DFT results

Hf4BN3 (Pm-3m, No. 221)
functional: PBEsol
density ρ: 13.39 g/cm³
formation energy with respect to competing phases: 12 meV per atom
electronic density of states at the Fermi level N(E_F): 0.27 per eV per atom

strontium magnesium silicide (SrMgSi2) (Pnma, No. 62)
functional: r²SCAN
V/N: 22.8 Å³ per atom

Mg7Zn4SnO12 (P3m1)
functional: r2SCANh
formation energy from the elements: -2.22 eV/atom

bismuth nickel vanadium oxide (BiNiVO5) (P-1, No. 2)
functional: r2SCAN+U
net magnetization: 0.00 Bohr magnetons per atom

silver tantalum sulfide (Ag3TaS4) (P-43m, No. 215), (100) facet
functional: r²SCAN
surface energy γ: 0.33 J m-2

Na2MgGeO4 (Pc), neutral Mg vacancy, Mg-rich
functional: r²SCAN
formation energy: 9.73 eV

Cu2BeSiTe4 (I-4, No. 82), carriers: holes
functional: HSE06
m_h* in the lightest direction (HSE06): 0.34 m_e
maximum effective mass of holes over all directions with the HSE06 hybrid functional: 0.41 m_e
assured valence-band density of states effective mass at the HSE06 level: 0.37 m_e
valence band complexity factor N_v*K* from HSE06: 0.9
assured valence-band Fermi surface complexity factor N_v*K* from HSE06: 0.9
minimum vertical separation between the two highest valence bands near the VBM (HSE06): 0.02 eV

perovskite barium stannate
functional: r2SCAN+rVV10
density ρ: 7.21 g/cm³
formation energy with respect to competing phases: -40 meV per atom
crystal binding energy relative to isolated atoms: 5.37 eV/atom
experiment: density = 7.24 g/cm³

MgRh3 intermetallic (Imm2, No. 44)
functional: revTPSS
theoretical E_g: 0.00 eV

CdGaSbTe (R3m, No. 160)
functional: r2SCAN+rVV10
Wulff shape flatness: 1
mean specific surface energy of the Wulff polyhedron: 0.486 J m-2

V6IrAl intermetallic (Pm-3, No. 200), (111) facet
functional: r²SCAN
surface energy γ: 2.94 J m-2

chromium titanium tin fluoride (Cr8Ti7SnF48) (I4/mmm, No. 139)
functional: r2SCAN+U
V/N: 15.7 Å³ per atom